First-principles data

A two-dimensional (2D) nanosheet of iron(II) sulfide in P4/nmm (layer count 3) was studied in PBE+D3(BJ) (remark: doubtful), where its work function equals 4.81 eV.